DFT results

formula & case & method & remark & vibrational zero-point energy [eV] \\
\hline
gaseous Mo(CO)⁻ & quartet, anion of: carbonylmolybdenum & ωB97X-D3(BJ) & a ground state's spin is unsure & 0.188 \\